Simulation summary

formula  space group  system  theory  remark  result
Li<sub>2</sub>HfCl<sub>6</sub>  -  point defect Br<sub>Cl</sub> in a sheet, 1/24 substitution  rMS-RPBEl  -  electron affinity χ 3.59 eV
Pt<sub>5</sub>In<sub>2</sub>Ga  Pbam  -  LDA  doubtful: it includes the strain energy of another functional's geometry  ΔH<sub>f</sub> -0.48 eV per atom
ZnSnF<sub>6</sub>  R-3  -  HSEsol  -  theoretical largest E<sub>g</sub> near the Fermi energy 6.340 eV; theoretical energy gap between occupied and unoccupied states 6.340 eV
SnPb<sub>2</sub>Cd<sub>2</sub>S<sub>5</sub>  Cm  -  PBEsol  doubtful: the gap is so narrow that the bands may be inverted  m<sub>h</sub>* (harmonic average over directions) 0.347 m_0
Co3Ni2Ag  P-6m2  (11-20) surface, 5.1 Å film  HISS  doubtful: the cells may be in different spin or electronic states, so their differences needn't come from the stated change  work function Φ 4.24 eV
YNiGa  Pnma  -  HSE12  -  density of states N(E) averaged over approximately E<sub>F</sub> ± 0.4 eV 0.459 states/eV per atom
pyrochlore-type In<sub>2</sub>Si<sub>2</sub>O<sub>7</sub>  -  point defect Ga<sub>Si</sub>, 1/8 substitution  B3PW91  -  theoretical largest E<sub>g</sub> near the Fermi energy 2.967 eV; theoretical energy gap between occupied and unoccupied states 0.000 eV; total spin moment per cell 1 μ_B; largest local spin magnetic moment μ<sub>spin</sub> 0.142 μ_B
Ca<sub>3</sub>SbBr<sub>3</sub>  Pm-3m  -  GAM  -  theoretical largest E<sub>g</sub> near the Fermi energy 1.591 eV; theoretical energy gap between occupied and unoccupied states 1.591 eV
InGa<sub>3</sub>Se<sub>4</sub>  Cm  isolated sheet, 2 monolayers  HSE06+D3  -  mean nearest-neighbor separation 2.479 Å; geometric thickness (center to center of the outermost atoms) 13.40 Å; mean layer spacing 8.368 Å
Ga<sub>2</sub>Al<sub>5</sub>P<sub>4</sub>Sb<sub>3</sub>  R3m  -  PBEsol  -  ΔH<sub>f</sub> -0.28 eV per atom
Ca<sub>2</sub>Zn<sub>3</sub>Ga<sub>4</sub>Sn  P-4m2  point defect V<sub>Zn</sub><sup>0</sup> (8-fold site), 30-atom simulation cell  HSE06  -  density of states N(E) averaged over approximately E<sub>F</sub> ± 0.4 eV 0.219 states/eV per atom
SeS  P1  point defect Cl<sub>Se</sub> (site 1 of 3), 1/12 substitution  LDA  -  total spin moment per cell 1 μ_B; largest local spin magnetic moment μ<sub>spin</sub> 0.545 μ_B